{"compound": "monolayer of GeS isostructural with SnS", "system": "at +4% biaxial strain, in a form with no polar shift, on the polar form's lattice", "method": "r2SCAN", "remark": "not checked against measurements", "energy difference ΔE relative to the polar phase [meV per 4-atom cell]": 1160.07}
{"compound": "one-monolayer-thick SnS nanosheet adopting the SnS structure type", "system": "at +2% biaxial strain, in a form with no polar shift, on the polar form's lattice", "method": "LDA", "remark": "not checked against measurements", "energy difference ΔE relative to the polar phase [meV per 4-atom cell]": 9.97}
{"compound": "monolayer of SnTe isostructural with SnS", "system": "at -2% strain along the armchair axis with the other axis held, in a form with no polar shift, on the polar form's lattice", "method": "r2SCAN+rVV10", "remark": "not checked against measurements", "energy difference ΔE relative to the polar phase [meV per 4-atom cell]": 2.97}
{"compound": "an SnS-type monolayer of GeSe", "system": "at +1% biaxial strain, in a form with the cell's two metals shifted opposite ways, on the polar form's lattice", "method": "r2SCAN", "remark": "not checked against measurements", "energy difference ΔE relative to the polar phase [meV per 4-atom cell]": 226.62}